First-principles data

Compound; System; Theory; Remark; Lowest segregation energy, referenced to a substitutional site in bulk NiSi2 (negative values favour segregation) [eV]
copper substituting for nickel at the Σ5 (310)[001] symmetric tilt grain boundary in fluorite NiSi2; solute coverage of one atom per 0.92 nm²; DFT-PBEsol; not checked against measurements; -1.28
Cu replacing Si at the NiSi2(111)/TiN(111) coincidence interface (Si-terminated NiSi2, N-terminated TiN); one solute atom per 0.88 nm², with TiN strained -2.8% and -2.8% to fit a 7:12 surface-cell match at 10.9° rotation; DFT-r2SCAN; "not checked against measurements; an idealized interface, with no sites tried inside the TiN"; 0.70